Computed values

Formula  Case  Method  ECN(Hf)  Average bond length l_av of Hf [angstrom]  ECN(O)  Average bond length l_av of O [angstrom]
polar orthorhombic (Pca21) HfO2  (101) epitaxial film, in-plane biaxial strain +1%  r²SCAN+rVV10  6.8  2.138  3.4  2.137
HfO2, orthorhombic Pbca, antipolar, V_O site fraction 3.12%, uncompensated  lattice-matched to the (111) plane of the polar phase at -2% biaxial strain, in its own lowest-energy orientation, Hf32O62 supercell  r²SCAN+rVV10  6.6  2.117  3.4  2.115